Computed values

- Cs2Ni3S4 (P63/mmc), Br_S center (site 1 of 2), 1 in 16: LDA (remark: doubtful: the moment doesn't fit the electron count, so bands are partly filled on this k-mesh) net spin moment of the cell 0.875 μB, largest spin moment on one atom 0.183 μB
- CdS5SeZn5 (Cm), Vac_Zn[0] center (site 2 of 5), 36-atom cell: r²SCAN calculated widest gap near the Fermi level 2.238 eV, calculated gap between filled and empty levels 0.000 eV
- CeRuSn (C2/m): r²SCAN density of states within about 0.2 eV of the Fermi level 0.910 states/eV per atom
- InPoRb (Cmcm), (001) facet, 8.3 Å film: HSE calculated band gap 0.99 eV
- GeSb2Te4 (R3m), Ti_Ge center, 1 in 7: r2SCAN+rVV10 lattice constant a 4.225 Å, lattice constant c 42.68 Å, mean distance from the doped site to its 3 nearest neighbours 2.837 Å, change in volume per atom -0.517 %
- CuNiSn6 (R-3), Pd_Ni center, 1 in 4: HSE density of states within about 0.4 eV of the Fermi level 0.370 states/eV per atom
- Ag3GeMg4 (R-3m): GGA-PBEsol density of states within about 0.4 eV of the Fermi level 0.283 states/eV per atom
- Ga2In3PSb4 (Imm2), (100) facet, 8.8 Å film: HSE calculated band gap 1.07 eV